Simulation summary

Q: What does HSEsol give for Ge2Sb2S5 in Cm?
A: The calculated band gap is 0.64 eV.

Task: estimate the SevenNet-0 (machine-learned potential) result for La2MnAlO6 in P4/mmm (under an applied pressure of 5 GPa).
Answer: volume 11.4 Å³/atom

Q: What does DFT (PBEsol) give for MnTa2O6 in P42/mnm (on the lattice of MgTa2O6) (remark: doubtful)?
A: The electron effective mass is 0.88 m_e.

Q: What does DFT (PBE) give for Heusler LiNi2Sn (+2% (110) biaxial strain, out-of-plane dimension fixed)?
A: The density of states within about 0.2 eV of the Fermi level is 0.661 states/eV per atom, the mean Fermi velocity is 5.049 10⁵ m/s, the energy relative to the unstrained cell is 7.912 meV/atom and the mean in-plane stress, positive in tension is 4.582 GPa.